DFT results

r2SCAN+rVV10 run on amorphous Al2O3 with 7.2 OH per nm², reaction [C6H5S]* + Mo(CO)6 → [C6H5S]Mo(CO)5* + CO at a full inhibitor layer of benzenethiol (bound by PhSH + OH* → C6H5S* + H2O; 2.7 per nm²), less one molecule per cell,, 1.11 nm² cell (remark: one patch of a glass that a learned potential made; the slab has a lower form) finished: reacting Mo-S distance at the transition state = 3.22 Å, reacting Mo-C distance at the transition state = 2.89 Å